Simulation summary

crystal, system, functional, remark, result
"SiF4 adsorbed on hydroxylated monoclinic HfO2(-111), with 2.3 terminal OH, 2.3 bridging OH and 2.3 H2O per nm²", "coverage 0.76 per nm², intact", r²SCAN+rVV10, a bond of the surface opens, "distortion energy of the surface on adsorption 1.65 eV; adsorbate distortion energy 3.86 eV; interaction energy (E_int) of the distorted fragments, adsorbate and surface -7.53 eV; nonlocal dispersion contribution to the adsorption energy -0.39 eV; adsorption-induced change in zero-point energy 0.03 eV; highest harmonic wavenumber of the adsorbate 839 cm⁻¹"
trisilylamine adsorbed on amorphous SiO2 with 4.1 Si-CH3 per nm², 0.69 intact molecules per nm², r²SCAN+rVV10, "one small patch, and a learned potential made the glass", "distortion energy of the surface on adsorption 0.01 eV; adsorbate distortion energy 0.01 eV; interaction energy (E_int) of the distorted fragments, adsorbate and surface -0.57 eV; nonlocal dispersion contribution to the adsorption energy -0.38 eV"
"acetylacetone (enol) adsorbed on bare NiSi(010), in the setting Pnma, whose b is the shortest axis", 0.89 intact molecules per nm², r²SCAN+rVV10, "the thin slab distorts; the surface is metastable, as it has a lower form", "distortion energy of the surface on adsorption 0.50 eV; adsorbate distortion energy 3.22 eV; interaction energy (E_int) of the distorted fragments, adsorbate and surface -6.19 eV; nonlocal dispersion contribution to the adsorption energy -0.62 eV"
"SiF4 adsorbed on Si(100)-(2×1), with one H on each dimer atom", "coverage 0.85 per nm², intact", r²SCAN+rVV10, -, "distortion energy of the surface on adsorption 0.00 eV; adsorbate distortion energy 0.00 eV; interaction energy (E_int) of the distorted fragments, adsorbate and surface -0.25 eV; nonlocal dispersion contribution to the adsorption energy -0.17 eV; adsorption-induced change in zero-point energy 0.01 eV; highest harmonic wavenumber of the adsorbate 1021 cm⁻¹"